ZrSnO4 in Cmmm, no. 65, 4 GPa by GGA-PBEsol (remark: without LO-TO splitting) → highest-frequency Γ mode without LO–TO splitting 769 cm⁻¹
Ni2In in Fd-3m by PBEsol+DMFT → largest long-lived d-shell local moment in the paramagnetic state 0.181 Bohr magnetons, max. d-shell μ_inst 1.013 Bohr magnetons, m*/m_band 1.707
Sc5YO9 in P3m1 by GW (G0W0 from PBEsol) → calculated E_g 5.30 eV
W2MoS5Te in Cm, no. 8 by HSE06+D3(BJ) (remark: doubtful) → conduction-band effective mass 0.63 mₑ
Rh3Sn in I4/mmm, no. 139 by rMS-RPBEl → mean density of states in a window of roughly ±0.2 eV centred on E_F 1.246 states/eV per atom, mean Fermi velocity ⟨v_F⟩ 2.161 10⁵ m/s
Ba2O in P4/nmm, no. 129 by PBEsol+D3(BJ) → mean density of states in a window of roughly ±0.2 eV centred on E_F 0.769 states/eV per atom
KSePTe in Cc by HSE → calculated E_g 1.83 eV
KTlI2 in R3m, no. 160 by WC → elastic Debye temperature θ_D 102.0 K
PtAs2O2 in R-3m, no. 166, 3 GPa by rVV10 → min. optical phonon freq. at Γ (imag. as negative) 19.31 cm⁻¹
SnGeSe4 in C2 by HSE → average volume per atom 31.0 Å^3/atom
Sc3In3YN7 in R3m by r2SCAN0 → calculated direct band gap 4.070 eV
ScZrP2 in R-3m, no. 166 by PET-OMAD-S (machine-learned potential) → formation energy -1.53 eV atom⁻¹
W3TiC4 in Pmm2 by r²SCAN → average volume per atom 10.5 Å^3/atom
LaCuGa2Al in Imm2, no. 44 by r²SCAN → mean density of states in a window of roughly ±0.2 eV centred on E_F 0.258 states/eV per atom, ħω_p (directional average) 4.464 eV, orientationally averaged ρλ figure of merit 18.89 10⁻¹⁶ Ω m²
Y8Si5C in I-4, no. 82 by r²SCAN → cell parameter a 8.583 Å, c lattice constant 8.860 Å, ρ_calc 4.395 g/cc, average nearest-neighbor distance 2.735 Å, minimum first-shell coordination distance d_min of Y 2.558 Å, longest Y–X distance (X = first-shell neighbor) 3.628 Å
HgZn4Te5 in R3m, at 1.5 GPa by r²SCAN → min. optical phonon freq. at Γ (imag. as negative) 19.47 cm⁻¹
CaMg2Te3 in Cmcm, no. 63 by GGA-PBEsol → formation energy -1.00 eV atom⁻¹
Cs2Al2As2S in C2/m, no. 12, 2 GPa by r²SCAN → min. optical phonon freq. at Γ (imag. as negative) 56.99 cm⁻¹
PdAg8 in I4/mmm, no. 139 by GGA-PBEsol → mean density of states in a window of roughly ±0.2 eV centred on E_F 0.261 states/eV per atom
KCd2InSe2S2 in Fmm2, no. 42 by DFT-LDA → average volume per atom 26.9 Å^3/atom
Nb4AsP3 in Pmm2, no. 25 by LAK (remark: doubtful: it includes the strain energy of another functional's geometry) → formation energy -0.91 eV atom⁻¹
Ga3AlAsSb3 in Pmm2, no. 25 by GGA-PBEsol → formation energy -0.16 eV atom⁻¹
TiTaNi2Al4 in Pmm2, no. 25, uniaxial strain ∥ [001]: -1% by r²SCAN → cell parameter a 2.906 Å, lattice parameter b 4.367 Å, c lattice constant 8.984 Å, ρ_calc 6.614 g/cc, average nearest-neighbor distance 2.541 Å, minimum first-shell coordination distance d_min of Ni 2.425 Å
SnGe in P-6m2, no. 187 by r²SCAN → average volume per atom 28.8 Å^3/atom
Al4PN3 in P-43m by PET-MAD-S 1.6 (machine-learned potential) → average volume per atom 12.6 Å^3/atom
Pb3Si4 in R-3m, no. 166 by PET-MAD-S 1.6 (machine-learned potential) (remark: without LO-TO splitting) → highest-frequency Γ mode without LO–TO splitting 456 cm⁻¹
Na2PbCdCl6 in R3, no. 146 by SOGGA (remark: doubtful: it includes the strain energy of another functional's geometry) → formation energy -1.37 eV atom⁻¹
ZrNbAlC in P-6m2, no. 187 by PBEsol+DMFT → largest long-lived d-shell local moment in the paramagnetic state 0.000 Bohr magnetons, max. d-shell μ_inst 1.695 Bohr magnetons, m*/m_band 1.029
TaCu3 in P4/mmm, no. 123 by EAM (force field) → average volume per atom 13.1 Å^3/atom
GaAl4Sb5 in Cm, no. 8 by GGA-PBEsol → bulk modulus B_0 53 GPa
Hf2NbSn in P4/mmm, no. 123 by SCAN+rVV10 → formation energy -0.34 eV atom⁻¹
ZrTa2Rh9 in P-3m1, no. 164 by GGA-PBEsol → formation energy -0.65 eV atom⁻¹